{"compound": "GaN₄Sc₂Y", "space_group": "R3m", "system": "R3m configuration, 30% heteroatomic pairs", "method": "SevenNet-l3i5 (machine-learned potential)", "energy difference ΔE with respect to the R3m arrangement having 20% dissimilar-atom pairs [meV per atom]": 7.605}